Simulation summary

Within SOGGA, the (0001) facet of Co₂Ni₃Cu intermetallic (P3̄m1) (6.1 Å thick film) is found to have a work function of 4.91 eV.

A slab model of the (001) surface of Ta₄Au intermetallic (roughly 11 Å in thickness, corresponding to a {110} face of the cubic parent) was studied in DFT (r2SCAN), where its work function equals 4.89 eV.

Within hybrid DFT (HSE06), the (110) facet of B19 PtTi (8.2 Å thick film) is found to have a work function of 4.32 eV.

The (112̄0) facet of Co₅Pd₃ intermetallic (P3m1) (6.5 Å thick film) was studied in DFT-LDA, where its work function equals 4.73 eV.

The (101) facet of MgZr intermetallic (P4/nmm) (8.7 Å thick film) was studied in r2SCAN+SOC, where its work function equals 3.54 eV.

The (110) facet of cobalt hafnium silicide (Co₂Hf₃Si₄) (C2/m) (3.6 Å thick film) was studied in hybrid DFT (HSE06), where its work function equals 3.83 eV.

The (112̄0) facet of BiN₂STi₄ (P6̄m2) (4.8 Å thick film) was studied in WC, where its work function equals 3.55 eV.

Within DFT (PBEsol), the (110) facet of Ti₃Ir intermetallic (Fm3̄m) (4.4 Å thick film) is found to have a work function of 4.20 eV.

The (11-20) surface of MgScAu2Si2 (P-6m2) (4.2 Å film) was studied in optB88-vdW, where its work function equals 4.52 eV.

Within MS-B86bl, the (101̄1) facet of Mg₃Ga intermetallic (R3̄m) (10.4 Å thick film) (remark: doubtful: the cells may differ in a second way, such as a distortion that only some of them made, so their differences needn't come from the stated change) is found to have a work function of 3.63 eV.

Within DFT (r2SCAN), the (100) facet of zirconium titanium carbide (Zr₅TiC₆) (C2/m) (13.8 Å thick film) is found to have a work function of 3.93 eV.

The (010) facet of scandium arsenide (Sc₃As₂) (Pnma) (3.9 Å thick film) was studied in hybrid DFT (HSE06), where its work function equals 3.45 eV.

The (110) facet of half-Heusler BiGdPd (11.8 Å thick film) was studied in PBEsol+U, where its work function equals 3.69 eV.

Within optB88-vdW, a slab model of the (010) surface of VRh₅ intermetallic (approx. thickness 11 Å, Pd instead of the outermost Rh) is found to have a work function of 4.78 eV.

The (001) facet of TiNb₂ intermetallic (I4/mmm) (9.6 Å thick film) was studied in DFT (r2SCAN), where its work function equals 3.70 eV.

The (100) facet of CCaNNi (P4/nmm) (5.1 Å thick film) was studied in hybrid DFT (HSE06), where its work function equals 2.89 eV.